Computed values

Q: What does TPSS give for LiAg2SO4F (#111) (remark: doubtful: the cell and its end members may not have kept one structure)?
A: The alloy formation enthalpy from the P-43m parent compounds Ag3SO4F and Li3SO4F is 16.14 meV/atom.